compound & symmetry & system & functional & remark & result \\
\hline
lone gallium adatom on otherwise adsorbate-free β-Mo2N(001) & - & - & RPBE & the same calculation in r2SCAN+rVV10 missed its lab check on metal adatoms & E_ad, free-atom reference (negative for exothermic adsorption) -2.747 eV \\
InAlP2 & P-4m2 & Er on In's site, with the pure elements as reservoirs & r²SCAN with HSE06 band edges & the guest's 4f shell is frozen; not checked against measurements & defect formation enthalpy with the Fermi energy at midgap -1.12 eV; favoured charge state with the Fermi energy at the middle of the band gap 0.00 e \\